First-principles data

Au7Hg in I4/mmm / DFT-r2SCAN / ρ: 18.25 g cm⁻³ / energy relative to competing phases: 24 meV per atom / cohesive energy per atom: 3.04 eV atom⁻¹ / total density of states (TDOS) at EF: 0.29 per eV per atom